Simulation summary

Calculations on Al2InGaO6 (R3) with SevenNet-l3i5 (machine-learned potential) yield an elastic stiffness constant C44 of 87.45 GPa, a highest zone-center phonon frequency of the computed cell of 681.0 cm^-1, a VRH Poisson's ratio of 0.282, a polycrystalline longitudinal elastic wave velocity v_l of 7.647 km/s, an aggregate shear-wave velocity V_S of 4.216 km/s and a Debye temperature from elastic constants of 649.0 K.